First-principles data

According to r²SCAN, the (F$_{O}$–V$_{Ti}$) defect complex in rutile O$_2$Ti in #136 (charge state -3) (remark: such values missed their lab check) has an initial-state E$_B$(defective) − E$_B$(pristine) for O 1s, averaged over 2 atoms 3.6 Å from the defect center of 0.04 eV and an initial-state O 1s core-level shift ΔE$_B$ with respect to the perfect crystal for the atom at 3.7 Å from the defect centre of -0.12 eV. At the harmonic transition-state theory on optB88-vdW//rev-vdW-DF2 level, the reaction MoH(EtCp)* → MoH* + (EtCp)* on Mo(110) (remark: the same calculation in rev-vdW-DF2 missed its lab check on barriers; an adsorbate's ring lies on the surface, and has nearly left its metal; the saddle has no imaginary mode on a rigid slab) shows a log10 of the forward rate constant in s⁻¹ at 200 °C of 8.1, a log10 of the forward rate constant in s⁻¹ at 300 °C of 9.0 and a log10 of the forward rate constant in s⁻¹ at 400 °C of 9.6. At the PBEsol ΔSCF on r²SCAN+rVV10 geometries level, an N atom (bonded to C and W) of intact adsorbed W(NtBu)2(NMe2)2 on bare Ir(111) (coverage 0.63 per nm²) (remark: its lab check passed, but had no case like this; a charge-transfer final state, so the main line may lie higher) shows an E$_B$(N 1s) (E$_F$ = 0, calibrated to one experimental line) of 396.90 eV. According to rev-vdW-DF2, an ordered monolayer of the carboxylic acid C7HF5O2 (R-COOH → RCOO* + H*, R = pentafluorophenyl, H* on a surface anion) on bare monoclinic HfO2(-111) (3.44 molecules per nm², 3 per cell) (remark: this kind of calculation missed its lab check) has a ML thickness (top atom of uncoated substrate to top atom of film, leaving out H) of 7.1 Å.